Task: estimate the PBE0-D3(BJ)//ωB97X-D3(BJ) result for the reactant complex of the gas-phase ligand exchange Mo((CH3)3CN)2Cl2 + Al(CH3)3 → Mo((CH3)3CN)2(CH3)Cl + Al(CH3)2Cl (singlet state) (remark: not checked against measurements).
Answer: enthalpy relative to the separated reactants at 298 K -84.4 kJ/mol

Task: estimate the ωB97M-V//ωB97X-D3(BJ) result for the reactant complex of the gas-phase protolysis In(CH3)2(OH) + H2O → In(CH3)(OH)2 + CH4 (singlet) (remark: not checked against measurements).
Answer: enthalpy relative to the separated reactants at 298 K -60.0 kJ/mol

Task: estimate the ωB97M-V//ωB97X-D3(BJ) result for the reactant complex of the gas-phase protolysis V(N(CH$_3$)$_2$)4 + HCOOH → V(N(CH$_3$)$_2$)3(HCOO) + HN(CH$_3$)$_2$ (in the doublet electronic state) (remark: not checked against measurements).
Answer: enthalpy relative to the separated reactants at 298 K -40.6 kJ/mol

Task: estimate the r2SCAN-D4//ωB97X-D3(BJ) result for an intermediate of the gas-phase reaction Hf(CH3)2Cp2 + Si(OH)3(Si(OH)3) → Hf(Si(OH)3)(CH3)Cp2 + Si(OH)3(CH3) (singlet, whose only reacting bonds are the old Si-Si and the new Si-C; second reactant: a molecular model of an oxygen vacancy, which is an Si-Si bond; surface modeled: silica) (remark: not checked against measurements).
Answer: enthalpy relative to the separated reactants at 298 K -79.1 kJ/mol